[ωB97M-V//r²SCAN+rVV10] amorphous SiO2 with 4.1 OH per nm², (cyclopentadienyl)tris(dimethylamido)hafnium adsorbed, 1.45 nm² cell (remark: not checked against measurements; one patch of a glass that a learned potential made; the slab has a lower form): energy of molecular adsorption, with negative values meaning bound = -1.32 eV
[r²SCAN+rVV10] a-HfO2 with an OH site density of 6.7 sites/nm², isopropoxodimethylaluminium adsorbed, 1.19 nm² supercell (remark: not checked against measurements; includes a rearrangement of the surface; one patch of a glass that a learned potential made): energy of molecular adsorption, with negative values meaning bound = -2.75 eV
[RPBE//r²SCAN+rVV10] NH-functionalized TiN(111) with all sites of the next N plane taken by NH, butanethiol adsorbed, 0.93 nm² supercell (remark: not checked against measurements): energy of molecular adsorption, with negative values meaning bound = 0.34 eV
[rev-vdW-DF2//r²SCAN+rVV10] β-Si3N4(0001) with surface group densities of 6.0 nm⁻² (OH) and 6.0 nm⁻² (NH), MoF6 adsorbed, 1.50 nm² supercell (remark: not checked against measurements; includes a surface proton's move; the slab has a lower form): energy of molecular adsorption, with negative values meaning bound = -0.41 eV
[rev-vdW-DF2//r²SCAN+rVV10] clean (0001) surface of ruthenium, 1,3-diisopropylimidazol-2-ylidene adsorbed, 1.01 nm² supercell (remark: this method missed its lab check on desorption; crowded by its periodic images): energy of molecular adsorption, with negative values meaning bound = -2.80 eV
[r²SCAN+rVV10] a-Al2O3 with an OH site density of 7.2 sites/nm², Mo(C6H6)2 adsorbed on a full inhibitor layer of (dimethylamino)trimethylsilane (bound by SiMe3(NMe2) + H* → SiC3H9* + C2H7N; 2.7 per nm²), less one molecule per cell,, 1.11 nm² supercell (remark: not checked against measurements; a structure isn't fully relaxed; one patch of a glass that a learned potential made; the slab has a lower form): energy of molecular adsorption, with negative values meaning bound = -1.00 eV
[rev-vdW-DF2//r²SCAN+rVV10] clean (110) surface of tungsten, Mo(CO)6 adsorbed on a full inhibitor layer of ethanol (bound by EtOH → C2H5O* + ½ H2; 6.7 per nm²), 1.48 nm² supercell (remark: not checked against measurements; it binds more strongly between the inhibitors): energy of molecular adsorption, with negative values meaning bound = -0.35 eV
[r²SCAN+rVV10] clean (110) surface of molybdenum, MoCl5 adsorbed on a full inhibitor layer of butylphosphonic acid (bound by BuPO3H2 → PC4H10O3* + ½ H2; 5.9 per nm²), less one molecule per cell,, 1.54 nm² supercell (remark: not checked against measurements; the adsorbed precursor is ionized, so this holds only at about one per cell; the reference layer relaxed to a lower form): energy of molecular adsorption, with negative values meaning bound = -2.31 eV
[optB88-vdW//r²SCAN+rVV10] bare Cu(111), bis(ethylcyclopentadienyl)ruthenium adsorbed on a full inhibitor layer of iodoethane (bound by EtI → C2H5* + I*; 2.7 per nm²), less one molecule per cell,, 1.48 nm² cell (remark: not checked against measurements): energy of molecular adsorption, with negative values meaning bound = -1.23 eV